* SiC3O8 [C2]: DFT-r2SCAN electron effective mass 0.73 m_e
* KZrSe2F [P21/m]: r2SCAN+SOC (remark: doubtful) electron effective mass 0.78 m_e
* YbCs2Br3Cl [Immm]: DFT-PBEsol electron effective mass 0.35 m_e
* Ni2V2O7 [C2/m]: DFT-PBEsol (remark: doubtful) electron effective mass 2.06 m_e
* ZnCd3S2Te2 [P3m1]: DFT-r2SCAN electron effective mass 0.13 m_e
* SrCa2O3 [P-3m1]: HLE17 electron effective mass 0.64 m_e
* AgLaSrTe3 [P21/m]: WC electron effective mass 0.42 m_e
* Ag2CdGeTe4 [I-4]: DFT-r2SCAN electron effective mass 0.05 m_e